Calculated properties

Calculations on antimony incorporated on the selenium sublattice in TeOSe (P2_1/m) (1 in every 8 substituted) with PET-OMat-S+D3(BJ) (machine-learned potential) yield a substitution energy of 1.1 eV.